Simulation summary

According to HSE06 on r2SCAN geometries, SiGe (F-43m) with Tl replacing 3.12% of the Si atoms (7.3×10²⁰ cm⁻³) (ordered alloy, periodic array of neutral dopants, at the undoped r2SCAN lattice, no spin-orbit coupling) (remark: not checked against measurements) has an energy of the lowest VBM-derived level in the doped crystal relative to the undoped VBM of -0.717 eV, a spectral weight of the lowest sublevel of the split valence band edge of 15 %, a ΔE on doping of the 2nd-lowest split VBM level of 0.233 eV and a spectral weight of the second-lowest VBM-derived level of 83 %. At the TASK on r2SCAN geometries level, Tl-substituted In2O3 (Ia-3, 6.25% of the In sublattice, dopant concentration 1.9×10²¹ cm⁻³) (periodic array of neutral dopants, site beside 6 O, at the undoped r2SCAN lattice, site symmetry 2, no spin-orbit coupling) (remark: not checked against measurements; another form is close in energy, and other methods may prefer it) shows an energy of the lowest VBM-derived level in the doped crystal relative to the undoped VBM of 0.000 eV, a spectral weight of the lowest sublevel of the split valence band edge of 75 %, a ΔE on doping of the 2nd-lowest split VBM level of 0.093 eV and a spectral weight of the second-lowest VBM-derived level of 21 %. At the LAK on r2SCAN geometries level, Bi-substituted 3C-SiC (F-43m, 1.56% of the C sublattice, dopant concentration 7.6×10²⁰ cm⁻³) (periodic array of neutral dopants, at the undoped r2SCAN lattice, no spin-orbit coupling) (remark: not checked against measurements; the valence band edge is ill-defined) shows an energy of the lowest VBM-derived level in the doped crystal relative to the undoped VBM of -0.156 eV, a spectral weight of the lowest sublevel of the split valence band edge of 72 %, a ΔE on doping of the 2nd-lowest split VBM level of 0.613 eV and a spectral weight of the second-lowest VBM-derived level of 24 %. According to LAK on r2SCAN geometries, InP (F-43m) with Bi replacing 3.12% of the P atoms (6.1×10²⁰ cm⁻³) (periodic array of neutral dopants, at the undoped r2SCAN+rVV10 lattice, no spin-orbit coupling) (remark: not checked against measurements) has an energy of the lowest VBM-derived level in the doped crystal relative to the undoped VBM of -0.487 eV, a spectral weight of the lowest sublevel of the split valence band edge of 16 %, a ΔE on doping of the 2nd-lowest split VBM level of 0.150 eV and a spectral weight of the second-lowest VBM-derived level of 83 %. According to HSE06 on r2SCAN geometries, In-substituted 3C-SiC (F-43m) at a doping level of 3.0×10²¹ atoms/cm³ (6.25% of Si lattice positions) (periodic array of neutral dopants, at the undoped r2SCAN lattice, no spin-orbit coupling) (remark: not checked against measurements; its carriers are neither clearly free nor bound; the valence band edge is ill-defined) has an energy of the lowest VBM-derived level in the doped crystal relative to the undoped VBM of -0.635 eV, a spectral weight of the lowest sublevel of the split valence band edge of 26 %, a ΔE on doping of the 2nd-lowest split VBM level of 0.366 eV and a spectral weight of the second-lowest VBM-derived level of 67 %. According to HSE06 on r2SCAN geometries, heavily thallium-doped SiGe (F-43m, 1.5×10²¹ dopant atoms/cm³ on 6.25% of the silicon sites) (ordered alloy, periodic array of neutral dopants, at the undoped r2SCAN lattice, no spin-orbit coupling) (remark: not checked against measurements) has an energy of the lowest VBM-derived level in the doped crystal relative to the undoped VBM of -0.924 eV, a spectral weight of the lowest sublevel of the split valence band edge of 15 %, a ΔE on doping of the 2nd-lowest split VBM level of 0.337 eV and a spectral weight of the second-lowest VBM-derived level of 82 %.